## bilayer of GaSe-type GaInS2 (S-Ga-In-S from the bottom) on ZrS2 in AbC AccA stacking, sites labeled bottom to top, uppercase for anions and lowercase for cations, strained to the same lattice parameter
rev-vdW-DF2 results
remark: not checked against measurements
valence band maximum relative to the vacuum above: -6.695 eV
conduction band minimum relative to the vacuum above: -5.815 eV

## a CuInP2S6-type monolayer of CuGaP2Se6, relaxed from a polar start, dipole pointing up
HSE06 on r²SCAN+rVV10 geometries results
remark: not checked against measurements; another form is lower than the polar one
valence band maximum relative to the vacuum above (at K): -6.006 eV
conduction band minimum relative to the vacuum above (at Γ): -4.121 eV

## bilayer of SnSSe (S-Sn-Se from the bottom) on SnSSe (Se-Sn-S from the bottom) in AcB CaB stacking, site letters run upward through the stack, cations lowercase and anions uppercase
LDA results
remark: not checked against measurements
valence band maximum relative to the vacuum above: -6.139 eV
conduction band minimum relative to the vacuum above: -5.428 eV

## two-layer GaSe in parallel orientation (lower layer AbbA, upper layer BccB), under +2% biaxial strain, stacking listed bottom to top, anions in uppercase
HSE06 on r²SCAN+rVV10 geometries results
remark: not checked against measurements
valence band maximum relative to the vacuum above (at 0.14 of the way from Γ to K): -5.898 eV
share of the valence band maximum on layer 1 from the bottom: 49 %
share of the valence band maximum on layer 2 from the bottom: 51 %
conduction band minimum relative to the vacuum above (at Γ): -3.926 eV
share of the conduction band minimum on layer 1 from the bottom: 50 %
share of the conduction band minimum on layer 2 from the bottom: 50 %